1. surface step HCO(ads) → CH(ads) + O(ads) on CsCl-structured RuSi(110) with mixed Ru/Si termination: optB88-vdW//rev-vdW-DF2 (remark: the same calculation in rev-vdW-DF2 missed its lab check) barrier height from the adsorbed reactant to the transition state 0.96 eV
2. dissociation of an isolated TaOCl3 molecule into TaOCl2 and Cl⁻ upon capture of a free electron: r²SCAN-D4//ωB97X-D3(BJ) (remark: not checked against measurements) thermodynamic energy threshold E_thr at 0 K 1.36 eV
3. a-InGaZnO4 (low density, 4.75 g/cc), 24 Zn atoms, sample 3, generated by quenching, no defect introduced: LAK on r²SCAN geometries (remark: such values missed their lab check; a learned potential made the glass) ⁶⁷Zn C_Q magnitude averaged over all sites 25.7 MHz, mean zinc-67 quadrupolar coupling magnitude C_Q for the 22 atoms with 4 oxygen nearest neighbours 25.3 MHz
4. a-Al2O3-coated a-InGaZnO4, Al atom (bonded to 4 O at 1.77 to 1.96 Å and 1 F at 1.78 Å; bonded to the added F; 3.3 Å into the amorphous Al2O3 from the interface) at an O vacancy with added 2 F (charge 0; 5.6 Å into the amorphous Al2O3 from the interface) in a stack: r²SCAN ΔSCF on HSE06 geometries (remark: atoms' shifts narrowly missed their lab check; one small model of the interface; the frozen core made Al's shifts 12% off in test molecules) Al 2p CLS vs. the same atom with the defect absent 0.49 eV
5. bimolecular gas-phase exchange HfCl4 + BH3 → HfHCl3 + BH2Cl: CCSD(T)//ωB97X-D3(BJ) (remark: not checked against measurements) enthalpy change of the reaction at 298 K 102.6 kJ/mol
6. gas-phase dissociative electron attachment e⁻ + AgCp → Ag⁻ + Cp: CCSD(T)//ωB97X-D3(BJ) (remark: not checked against measurements) thermodynamic energy threshold E_thr at 0 K 0.30 eV
7. two-atom system of uncharged Na and Cu in free space, lowest electronic state found, relative to the separated-atom limit: scalar-relativistic LDA (remark: not checked against measurements) pair interaction energy at an interatomic distance of 0.45 Å 849.4 eV, pair interaction energy at an interatomic distance of 0.5 Å 621.0 eV, pair interaction energy at an interatomic distance of 0.6 Å 353.8 eV, pair interaction energy at an interatomic distance of 0.7 Å 214.3 eV, pair interaction energy at an interatomic distance of 0.8 Å 131.9 eV, pair interaction energy at an interatomic distance of 0.9 Å 79.35 eV
8. amorphous In-Ga-Zn oxide (In:Ga:Zn = 5:1:3), O atom (bonded to 3 In and 1 Ga at 1.88 to 2.25 Å), defect-free, quenched sample 2: HSE06 on r²SCAN geometries (remark: such values missed their lab check; a learned potential made the glass) C_Q (e²qQ/h) of ¹⁷O 2.38 MHz